Calculated properties

RbNF₆ in #148 / r2SCAN / average Rb Bader charge 0.94 e / average N Bader charge 1.11 e / average F Bader charge -0.34 e
NbFeIrPt in #119 / r2SCAN / average Nb Bader charge 1.50 e / average Fe Bader charge 0.48 e / average Ir Bader charge -0.97 e / average Pt Bader charge -1.01 e
La3Mg in P4/mmm / r2SCAN / average La Bader charge 0.19 e / average Mg Bader charge -0.57 e
CaLu2O4 in Pnma / r2SCAN / average Ca Bader charge 1.58 e / average Lu Bader charge 2.15 e / average O Bader charge -1.47 e
Cs4Au6Se5 in P31m / r2SCAN+rVV10 / average Cs Bader charge 0.81 e / average Au Bader charge -0.14 e / average Se Bader charge -0.48 e
Hf₅Co₄In in #123 / r2SCAN / average Hf Bader charge 1.26 e / average Co Bader charge -1.36 e / average In Bader charge -0.85 e
K₂MnZr₃S₈ in #160 / r2SCAN+rVV10 / average K Bader charge 0.85 e / average Mn Bader charge 1.29 e / average Zr Bader charge 2.21 e / average S Bader charge -1.20 e
Ca₂Ir₅Ga₄ in #69 / r2SCAN / average Ca Bader charge 1.47 e / average Ir Bader charge -0.98 e / average Ga Bader charge 0.49 e
C₁₁H₁₁NO₅ in #2 / r2SCAN+rVV10 / average C Bader charge 0.24 e / average H Bader charge 0.14 e / average O Bader charge -0.91 e / average N Bader charge 0.35 e
Ag₂Al₂GeS₆ in #12 / r2SCAN / average Ag Bader charge 0.44 e / average Al Bader charge 2.37 e / average Ge Bader charge 1.47 e / average S Bader charge -1.18 e
Pd₉Ag₂Au in #123 / r2SCAN / average Pd Bader charge -0.02 e / average Ag Bader charge 0.16 e / average Au Bader charge -0.15 e
CoRhP in #129 / r2SCAN / average Co Bader charge 0.19 e / average Rh Bader charge 0.02 e / average P Bader charge -0.21 e
C₇H₄O₂SZn in #15 / r2SCAN+rVV10 / average Zn Bader charge 1.18 e / average H Bader charge 0.06 e / average C Bader charge 0.21 e / average O Bader charge -1.25 e / average S Bader charge -0.36 e
Ir₂MnGa in #123 / r2SCAN / average Ir Bader charge -0.91 e / average Mn Bader charge 0.98 e / average Ga Bader charge 0.83 e
CuSbS₂ in #2 / r2SCAN+rVV10 / average Cu Bader charge 0.50 e / average Sb Bader charge 1.21 e / average S Bader charge -0.85 e
Ag₆ZnAl in #187 / r2SCAN / average Ag Bader charge -0.23 e / average Zn Bader charge 0.35 e / average Al Bader charge 1.03 e
SrMgIn₂ in #123 / r2SCAN / average Sr Bader charge 1.27 e / average Mg Bader charge 1.43 e / average In Bader charge -1.35 e
BaCaOsO6 in P312 / r2SCAN / average Ba Bader charge 1.70 e / average Ca Bader charge 1.60 e / average Os Bader charge 3.00 e / average O Bader charge -1.05 e
Ra₂CeRuO₆ in #225 / r2SCAN / average Ra Bader charge 1.62 e / average Ce Bader charge 2.24 e / average Ru Bader charge 1.88 e / average O Bader charge -1.23 e
FePt₆Zn in #123 / r2SCAN / average Fe Bader charge 1.06 e / average Pt Bader charge -0.31 e / average Zn Bader charge 0.80 e
GeTe in #166 / r2SCAN+rVV10 / average Ge Bader charge 0.31 e / average Te Bader charge -0.31 e
Sc2FeGe2 in Pbam / r2SCAN / average Sc Bader charge 1.48 e / average Fe Bader charge -0.30 e / average Ge Bader charge -1.34 e
Sc₂O₂S in #164 / r2SCAN / average Sc Bader charge 2.03 e / average O Bader charge -1.36 e / average S Bader charge -1.34 e
Sc₅Ag₄Si₆ in #71 / r2SCAN / average Sc Bader charge 1.54 e / average Ag Bader charge -0.63 e / average Si Bader charge -0.87 e
Pd₅Au₆Zn in #71 / r2SCAN / average Pd Bader charge 0.03 e / average Au Bader charge -0.14 e / average Zn Bader charge 0.71 e
Mg₈Pt₂Cu in #71 / r2SCAN / average Mg Bader charge 1.45 e / average Pt Bader charge -4.17 e / average Cu Bader charge -3.30 e
V₂PdC in #194 / r2SCAN / average V Bader charge 1.31 e / average Pd Bader charge -0.83 e / average C Bader charge -1.80 e
Cu₂AuSnSe₄ in #121 / r2SCAN / average Cu Bader charge 0.46 e / average Au Bader charge 0.05 e / average Sn Bader charge 1.19 e / average Se Bader charge -0.54 e
Ag₄Cl₃F₂ in #15 / r2SCAN / average Ag Bader charge 0.75 e / average Cl Bader charge -0.53 e / average F Bader charge -0.71 e
Na₂CaCuF₆ in #14 / r2SCAN+U / average Na Bader charge 0.91 e / average Ca Bader charge 1.67 e / average Cu Bader charge 1.44 e / average F Bader charge -0.82 e
Ca₂MnIr₄P₃ in #115 / r2SCAN / average Ca Bader charge 1.41 e / average Mn Bader charge 0.77 e / average Ir Bader charge -0.74 e / average P Bader charge -0.21 e
Ba₄Mg₃ in #166 / r2SCAN / average Ba Bader charge 0.86 e / average Mg Bader charge -1.15 e